Q: What does r²SCAN give for CaYSn2 (Amm2)?
A: The resistivity at 300 K is 49.5 μΩ cm.

Q: What does GGA-PBEsol give for NiSnGe (F-43m)?
A: The resistivity at 300 K is 11.7 μΩ cm.

Task: estimate the r²SCAN result for Ti4GePN2 (P-6m2) (constrained to the V4GePN2 lattice).
Answer: resistivity at 300 K 20.3 μΩ cm

Q: What does GGA-PBEsol give for PtNi2Si (I4/mcm)?
A: The resistivity at 300 K is 18.8 μΩ cm.